Compound  Symmetry  Method  Heat of formation [eV atom⁻¹]
EuPO$_{3}$  P312, #149  r²SCAN+rVV10  -2.86
Pt$_{4}$KAs$_{2}$  Cmmm, #65  r2SCAN  -0.44
CrFeMgO$_{4}$  Imma, #74  PBE  -1.98
TaHf$_{3}$O$_{7}$N  P1, #1  r2SCAN  -3.35
indium oxide hydroxide  Pmn2$_{1}$, #31  HSE06  -1.43
Fe2Co4SiAs  P4/mmm  r2SCAN  -0.22
Ni$_{2}$Gd$_{3}$  P-4c2, #116  PBE  -0.21
MnNiSi  Pnma  r²SCAN+rVV10  -0.54
Sn$_{3}$Zr$_{5}$C  P6$_{3}$/mcm, #193  PBEsol  -0.77
PtLi$_{2}$Rb$_{2}$Se$_{3}$  Immm, #71  vdW-DF-cx  -0.92
AlW$_{7}$  P4/mmm, #123  r2SCAN  0.06
CoVZr  Cmcm, #63  r2SCAN  -0.17